At the r²SCAN+D3(BJ)-ATM level, the (010) surface of Sc2AlInN4 (Cm) (7.8 Å film) shows a calculated minimum direct band gap of 0.748 eV. According to HSE06@PBE, a sheet of PbCdTe2 (R3m) (2 layers) (remark: doubtful: the k-mesh, or the interpolation on it, may be too coarse) has a CBM depth below vacuum of 4.40 eV.